## HCO adsorbate on the Si termination of HfSi(210) (axis convention b < c < a)
RPBE//rev-vdW-DF2 results
remark: the same calculation in rev-vdW-DF2 missed its lab check
formation energy (against CH4(g), H2O(g) and H2(g)): 1.58 eV

## HfZrO4 (HZO) [Pc], pair made of a carbon substitutional on oxygen and an interstitial hydrogen atom (C_O–H_i), O site, 2 Hf + 1 Zr neighbours at a mean 2.11 Å, net moment 1 μB at charge 0 and 0 μB at charge -1, metastable form at charge -1
DD-r²SCAN results
remark: one charge is never the lowest (negative U); the host also self-traps holes; from an extrapolated curve; such barriers missed their lab check, and real ones can be far lower
classical capture barrier from the configuration-coordinate curves (hole capture at charge -1): 1.34 eV

## amorphous In-Zn-O with In:Zn = 1:1, O atom (bonded to 3 In and 1 Zn; 3.99 Å from the defect) at interstitial H (charge +1; as a hydroxyl; nearest metals Zn at 2.5 Å, In at 2.6 Å, In at 2.6 Å, In at 2.7 Å and In at 3.1 Å)
r²SCAN results
remark: not checked against measurements; a learned potential made the glass; includes a lasting rearrangement of the glass; without the cell's charged background, about 0.2 eV higher per unit of positive charge; with the core hole its sign may differ
initial-state O 1s binding-energy shift (relative to its element's mean in the defect-free film): 0.14 eV
initial-state O 1s binding-energy shift (relative to the same atom without the defect): -0.01 eV

## HfO2 (hafnia) [Pca2_1], pair made of a scandium substitutional on hafnium and a tantalum substitutional on hafnium (Sc_Hf–Ta_Hf), lowest-energy configuration for each charge state
r²SCAN results
remark: not checked against measurements
lowest principal value of the elastic dipole (positive if it expands the crystal) (charge 0): -4.8 eV
middle principal value of the elastic dipole (positive if it expands the crystal) (charge 0): -4.0 eV
highest principal value of the elastic dipole (positive if it expands the crystal) (charge 0): -2.7 eV

## initially bare Au(111), after adsorbing 3.4 Cl per nm², removal of one surface atom as AuCl3(g), 0.87 nm² cell
r²SCAN+rVV10 results
remark: not checked against measurements; an upper bound
removal energy (at the easiest site found, with any ligands taken from the surface): 4.95 eV

## 4H-SiC (P63mc) with Ti on 1.56% of the C sites (7.6×10²⁰ cm⁻³), periodic array of neutral dopants, site beside 4 Si (quasi-cubic), at the undoped r2SCAN lattice, site symmetry m, no spin-orbit coupling
r²SCAN results
remark: not checked against measurements
calculated mean energy of the lowest impurity band in the gap (above the valence band edge): 1.06 eV
calculated bottom of the lowest impurity band in the gap (above the valence band edge): 0.92 eV
calculated top of the lowest impurity band in the gap (above the valence band edge): 1.20 eV
filling of the lowest impurity band in the gap: 100 %
share on Ti of the lowest impurity band in the gap: 45 %
share on Ti's neighbors of the lowest impurity band in the gap: 23 %

## amorphous In-Zn-O with In:Zn = 2:1, Zn atom (neighbours O at 1.97, 2.00 and 2.03 Å; H at 1.64 Å; nearest metal Zn at 2.97 Å; 1.64 Å from the defect) at interstitial H (charge -1; as H on metal; nearest metals Zn at 1.6 Å, Zn at 1.8 Å, Zn at 2.9 Å, In at 2.9 Å and In at 3.1 Å)
LAK on r²SCAN geometries results
remark: such values missed their lab check; a learned potential made the glass; usually not the lowest form at this charge
quadrupole coupling C_Q of ⁶⁷Zn: -15.0 MHz
field-gradient asymmetry η: 0.38

## h-boron nitride, boron-on-nitrogen antisite (B_N), at the measured lattice, charge +1, spin 1/2, about C1 symmetry, nucleus: B with 2 N at 1.41 to 1.44 Å and 1 B at 1.71 Å, 1.71 Å from the atom with the most spin
HSE06 results
remark: the state is in doubt
quadrupole coupling eQVzz/h of ¹¹B: 3.99 MHz
field-gradient asymmetry η: 0.35
net spin on the atom (in its Voronoi cell): 0.135 electrons
net s spin on the atom (in its PAW sphere): 0.019 electrons
net p spin on the atom (in its PAW sphere): 0.087 electrons

## pristine ruthenium (0001) substrate, O atom (bonded to C) of intact adsorbed Co(CO)3(NO), θ = 0.99 nm⁻²
r²SCAN ΔSCF on r²SCAN+rVV10 geometries results
remark: not checked against measurements; partly dissociated, with a bond stretched by over 18%
initial-state part of the O 1s shift (relative to O bonded to C in gaseous Co(CO)3(NO), after adding the adsorbate-free surface's work function): -0.23 eV

## amorphous Ga-Zn-O with Ga:Zn = 1:5, Zn atom (bonded to 4 O; 2.69 Å from the defect) at interstitial H (charge -1; as a hydroxyl; nearest metals Ga at 2.3 Å, Zn at 2.6 Å, Zn at 2.7 Å, Ga at 2.7 Å and Ga at 3.4 Å)
LAK on r²SCAN geometries results
remark: such values missed their lab check; a learned potential made the glass; metals trap two of the electrons, and in HSE06 such forms are almost never as stable as charge +1; the sign means little, as η is near 1
quadrupole coupling C_Q of ⁶⁷Zn: 23.8 MHz

## PtAl2 (platinum dialuminide) [Fm-3m], vacancy-assisted sodium migration, substituting for Al, as a complex with a vacant Al site
RPBE on r²SCAN geometries results
remark: not checked against measurements; activation energies built on it missed their lab check
migration barrier (in all three dimensions): 0.88 eV
top of the highest hop in which the guest moves (above the lowest guest-vacancy pair): 0.88 eV

## amorphous Ga-Zn oxide (Ga:Zn = 2:1), Ga atom (bonded to 4 O at 1.82 to 1.90 Å) (the highest in coupling of 4 such), defect-free, quenched sample 7
LAK on r²SCAN geometries results
remark: such values missed their lab check; a learned potential made the glass
quadrupole coupling C_Q of ⁷¹Ga: 17.1 MHz